Calculated properties

We ran HSE06 on Pt₂ScSi₂ in C2/m and found that its cell volume per atom is 16.4 Å³/atom.